Simulation summary

When the neutral copper vacancy (V<sub>Cu</sub>) in Ag<sub>5</sub>Cu<sub>2</sub> (space group C2/m) (35-atom cell) is calculated with DFT (PBEsol), the density of electronic states g(E) within roughly 0.4 eV on either side of the Fermi level is 0.286 states/eV per atom.

When BaPt<sub>2</sub>CuAu<sub>2</sub> (space group Cccm) is calculated with r²SCAN+SOC, the density of electronic states g(E) within roughly 0.4 eV on either side of the Fermi level is 0.402 states/eV per atom and the energy relative to the composition-weighted average of BaPt<sub>2</sub>Au<sub>3</sub> and BaPt<sub>2</sub>Cu<sub>3</sub> in their P6/mmm forms is -14.75 meV per atom.

We ran rVV10 on selenium-site arsenic (As<sub>Se</sub>) in NbSn<sub>3</sub>S<sub>7</sub>Se (space group P3m1) (1 in 4) and found that its density of electronic states g(E) within roughly 0.4 eV on either side of the Fermi level is 0.225 states/eV per atom.

When the neutral chromium vacancy (V<sub>Cr</sub>) in CrCo<sub>2</sub>Ga (space group P4/mmm) (32-atom cell) is calculated with DFT (PBEsol), the density of electronic states g(E) within roughly 0.4 eV on either side of the Fermi level is 0.954 states/eV per atom.

When the neutral oxygen vacancy (V<sub>O</sub>) in Sr<sub>2</sub>ZrAlO<sub>6</sub> (space group Fm-3m) (30-atom cell) is calculated with HISS, the density of electronic states g(E) within roughly 0.4 eV on either side of the Fermi level is 0.246 states/eV per atom.

We ran HSE06 hybrid DFT on aluminum-site tin (Sn<sub>Al</sub>) (site 4 of 4) in CaMg<sub>3</sub>Al<sub>8</sub> (space group P3m1) (1 in 24) and found that its density of electronic states g(E) within roughly 0.4 eV on either side of the Fermi level is 0.372 states/eV per atom.

We ran r²SCAN+D3(BJ) on selenium-site arsenic (As<sub>Se</sub>) (site 5 of 8) in Pt<sub>5</sub>Se<sub>8</sub>Te<sub>2</sub> (space group P3m1) (1 in 24) and found that its density of electronic states g(E) within roughly 0.4 eV on either side of the Fermi level is 0.261 states/eV per atom.

When Zr<sub>5</sub>Si<sub>3</sub> (space group P-31m) is calculated with r2SCAN meta-GGA, the density of electronic states g(E) within roughly 0.4 eV on either side of the Fermi level is 0.477 states/eV per atom.